Simulation summary

ordered In0.2Ga0.8N (#44) (using the InAl4N5 cell parameters) was studied in r²SCAN, where its mean nearest-neighbor separation equals 1.919 angstrom and its avg. NN distance at the Ga site (4 neighbors) equals 1.911 angstrom.

the aluminum selenide Al2Se5 (#87) was studied in GGA-PBEsol (remark: doubtful), where its directional harmonic mean hole mass ⟨1/mh*⟩⁻¹ equals 0.686 mₑ.